First-principles data

When half-Heusler MgAgSb is calculated with r²SCAN, the average electron effective mass is 0.23 m_0.

We ran r2SCAN+rVV10 on K2Tl2SnBr6 (C2/m) and found that its average electron effective mass is 0.51 m_0.

We ran r²SCAN on rhombohedral K2SrZn2H8 (R-3m) and found that its average electron effective mass is 0.83 m_0.

When tetragonal PuP2S6 (P42/m) is calculated with r2SCAN+rVV10, the average electron effective mass is 21.00 m_0.

When monoclinic InTaO3 (C2/m) is calculated with r²SCAN, the average electron effective mass is 0.67 m_0.

When monoclinic FrK5F6 (C2/m) is calculated with r²SCAN, the average electron effective mass is 0.50 m_0.

We ran r²SCAN on matlockite-type NdOCl and found that its average electron effective mass is 0.52 m_0.

When monoclinic Rb3GdF6 (C2/m) is calculated with r²SCAN, the average electron effective mass is 0.56 m_0.

When orthorhombic YCuSnTe3 (Cmcm) is calculated with r2SCAN+rVV10, the average electron effective mass is 0.40 m_0.

When tetragonal Rb2IrBr2F4 (I4/mmm) is calculated with r²SCAN, the average electron effective mass is 44.00 m_0.

We ran r2SCAN+rVV10 on monoclinic Na2ThTe3 (C2/m) and found that its average electron effective mass is 0.69 m_0.

We ran r2SCAN+rVV10 on tetragonal LiInBr4 (P-42c) and found that its average electron effective mass is 0.52 m_0.

We ran r2SCAN+rVV10 on tetragonal ZnMnIn4Se8 (P-4) and found that its average electron effective mass is 0.18 m_0.

When trigonal Sr4Ta2O9 (P-3c1) is calculated with r²SCAN, the average electron effective mass is 0.66 m_0.

When C6H8ClNO2 (P-1) is calculated with r2SCAN+rVV10, the average electron effective mass is 6.30 m_0.

We ran r²SCAN on NaCeOsH6 (F-43m) and found that its average electron effective mass is 33.00 m_0.

We ran r²SCAN on CuMgO2 (Cmme) and found that its average electron effective mass is 1.10 m_0.

We ran r2SCAN+rVV10 on triclinic K2CdSb(SH)S3 (P-1) and found that its average electron effective mass is 1.30 m_0.

We ran r²SCAN on NaLi3Mg4F12 (Im-3) and found that its average electron effective mass is 0.61 m_0.

We ran r2SCAN+rVV10 on RbAgMgSe2 (Cmme) and found that its average electron effective mass is 0.39 m_0.

We ran r²SCAN on rhombohedral Sr3Al2(SeO3)6 (R-3c) and found that its average electron effective mass is 1.70 m_0.

We ran r²SCAN on monoclinic Na3BiSc2Se6 (C2/m) and found that its average electron effective mass is 1.50 m_0.

We ran r2SCAN+U on Mg2ZnMnO4 (I-42m) and found that its average electron effective mass is 0.33 m_0.

We ran r2SCAN+rVV10 on NaTl3Np2S6 (C2/m) and found that its average electron effective mass is 9.40 m_0.